Calculations on the gas-phase dissociative ionization e⁻ + AcOMe → CH3OCO⁺ + CH3 + 2 e⁻ (parent molecule: methyl acetate) with B2GP-PLYP-D3(BJ)//ωB97X-D3(BJ) (remark: this method's mean absolute error is over its lab check's limit) yield a thermochemical threshold E$_{th}$(0 K) of 11.23 eV.
Calculations on RuO$_{2}$/RuAl(100) (Al-terminated) with rev-vdW-DF2 yield a minimum adsorbate–surface Ru–Al distance of 2.59 Å, a shortest bond from adsorbate Ru to surface Ru of 2.85 Å, a minimum adsorbate–surface O–Al distance of 1.78 Å and a Ru–O bond distance in the adsorbate of 1.89 Å.
Calculations on the reaction SiBr4* → SiBr3* + Br* on Si-terminated Mo3Si(110) with RPBE//rev-vdW-DF2 (remark: DFT didn't follow the whole path) yield a saddle-point energy with respect to the gaseous reactant of 0.62 eV.
Calculations on one gold atom on an unsupported 1H-phase MoTe$_{2}$ monolayer with one tellurium vacancy on the upper side with rev-vdW-DF2 on r2SCAN+rVV10 geometries (remark: the same calculation in r2SCAN+rVV10 missed its lab check) yield a depth of the deepest binding site below the free-atom energy (positive if bound) of 3.54 eV, an energy at the top of the pass-through barrier, relative to the atom far from the sheet of 0.20 eV, a ΔE at the most stable site, relative to an adatom on the defect-free sheet of -2.27 eV and a ΔE$_{TS}$ for passing through the sheet (ref. adatom on pristine sheet) of 1.46 eV.
Calculations on the point defect In$_{\mathrm{Ge}}$ in Ge (charge state -1) with HSE06 yield an onsite force constant Φ$_{ii}$ of the indium atom along any direction of 10.6 eV/Å².
With r2SCAN, we obtain for a Ga atom (bonded to 4 O; 3.50 Å from the defect) at an O vacancy (charge 0; the missing O was bonded to 2 In and 1 Ga; nearest metals In at 1.7 Å, In at 1.8 Å, Ga at 2.4 Å, Ga at 3.5 Å and In at 3.7 Å) in amorphous InGaZnO$_{4}$ quenched at 270 K/ps (remark: such values missed their lab check; a learned potential made the glass; includes a lasting rearrangement of the glass) a nuclear quadrupole coupling constant C_Q of ⁷¹Ga of 23.4 MHz and an EFG asymmetry parameter η of 0.15.
Calculations on the reaction Si3H8(g) + H* → Si2H5* + SiH4(g) (exchange with a surface group; the molecule's Si atom gives one of its own H atoms to the leaving group, and takes the surface's) at a surface Si atom that is rebonded to a step on H-terminated Si(001)-(2×1) stepped surface whose SB step edges are rebonded (cell cross-section 4.73 nm² parallel to the surface) with RPBE//r2SCAN+rVV10 (remark: not checked against measurements) yield a reactant adsorption energy (negative if bound) of 0.27 eV, a ΔE$_{rxn}$ from the separated reactants to the separated products of 0.00 eV, a reaction energy ΔE, separated reactants → adsorbed products (before desorption) of 0.19 eV and a product desorption energy of -0.20 eV.
With r2SCAN, we obtain for off-center substitutional O at the Al site in Al$_{3}$Ru$_{2}$ [I4/mmm] (4e sublattice of Al) (remark: not checked against measurements) a formation energy relative to the most stable O site in the extreme Ru-rich limit, where a native defect has zero formation energy of 0.53 eV, a formation energy relative to the most stable O site in the extreme Al-rich limit, where a native defect has zero formation energy of 3.54 eV and a ΔE$_{f}$ relative to the most stable O site (midpoint chemical potentials) of 1.76 eV.
Calculations on a pair of neutral N and V atoms in vacuum (lowest electronic state found, classical scattering, repulsive part of the potential, vs. center-of-mass energy) with scalar-relativistic LDA (remark: not checked against measurements) yield a MTCS at 100 eV of 1.86 Å², a MTCS at 300 eV of 1.13 Å², a MTCS at 1000 eV of 0.527 Å² and a MTCS at 3000 eV of 0.214 Å².
Calculations on a Mo atom (in ClMo; bonded to Cl, and to 4 Mo of the surface) of reacted MoCl5 (split into ClMo (on Mo) and 4 × Cl (on Mo)) on adsorbate-free Mo(110) (surface coverage 0.89 nm⁻²) with PBEsol ΔSCF on r2SCAN+rVV10 geometries (remark: not checked against measurements; other products may be lower; less sure for a transition metal in a compound) yield a Mo 3d5/2 chemical shift ΔE$_{B}$ referenced to Mo with 6 C neighbours in hexacarbonylmolybdenum vapour after adding the work function of the surface without the adsorbate of -2.70 eV.
Calculations on B-substituted wurtzite Al$_{0.75}$Sc$_{0.25}$N (8.33% cation-site substitution) ((0001) growth plane, -2% biaxial strain, disorder represented by a single quasi-random Al$_{32}$Sc$_{12}$B$_{4}$N$_{48}$ supercell) with r2SCAN (remark: not checked against measurements) yield an a-axis length of 3.146 Å and a lattice parameter c of 5.061 Å.
Calculations on the point defect Ni$_{\mathrm{Hf}}$ in monoclinic HfO$_{2}$ (charge -2, spin 1, about C1 symmetry, nucleus: O with 3 Hf at 2.08 to 2.20 Å and 1 Ni at 2.30 Å, 2.3 Å from the atom with the most spin) with HSE06 yield an atomic p spin population ρ$_{p}$ (PAW sphere) of 0.020 electrons.
Calculations on a pair of neutral Zr and Bi atoms in vacuum (different orbitals for different spins, lowest state found) with scalar-relativistic Hartree-Fock (remark: unlike r2SCAN's) yield a 2M_S at R = 1.2 Å of 3 and a 2M_S at R = 2.2 Å of 3.
Calculations on an Ir atom inserted into amorphous Ta$_{75}$Si$_{25}$ (atom relaxed after insertion at the largest voids, unweighted mean over sites) with r2SCAN (remark: this method missed its lab check; a learned potential made the glass; single hops understate the barrier to diffusion) yield a lowest single-hop migration barrier of 1.18 eV and a formation energy of the saddle-point configuration of the lowest-barrier hop, with μ_Ir = E(bulk Ir) of 0.99 eV.
Calculations on the reaction O-H* + Ru(cymene)(chd) → O-Ru(cymene)(chd·H)* (Ru(cymene)(chd) = (1,3-cyclohexadiene)(p-cymene)ruthenium) at a full inhibitor layer of (dimethylamino)trimethylsilane (bound by SiMe3(NMe2) + H* → SiC3H9* + C2H7N; 2.8 per nm²), less one molecule per cell, on OH-terminated amorphous SiO$_{2}$ (4.1 OH nm⁻²) (at a gas pressure of 10 Pa, in a 1.45 nm² simulation cell) with transition-state theory on ωB97M-V//r2SCAN+rVV10 (remark: not checked against measurements; an unconfirmed saddle; one patch of a glass that a learned potential made; the product can fall back, so it assumes a further step that takes 1 s; the slab has a lower form; with estimated vibrations) yield a log10 of the net turnover frequency in s⁻¹ at 150 °C, neglecting competing reactions of -13.1, a log10 of the net turnover frequency in s⁻¹ at 250 °C, neglecting competing reactions of -13.7 and a log10 of the net turnover frequency in s⁻¹ at 350 °C, neglecting competing reactions of -14.1.
With B2GP-PLYP-D3(BJ)//ωB97X-D3(BJ), we obtain for the gas-phase dissociation GaMe2(OCH2CF3) → GaMe(OCH2CF3) + CH3 (remark: not checked against measurements) a D_0 of 3.18 eV.